{"compound": "ZrRhAs", "space_group": "P31m, #157", "system": "point defect H(i)^{0}, 27-atom cell", "method": "SCAN+rVV10", "D(E) averaged from about 0.4 eV below to about 0.4 eV above E_F [states/eV per atom]": 0.445}
{"compound": "1T-PtSe2", "space_group": "P-3m1", "system": "Y substituting for Pt, 1 in 9", "method": "OFR2", "D(E) averaged from about 0.4 eV below to about 0.4 eV above E_F [states/eV per atom]": 0.247}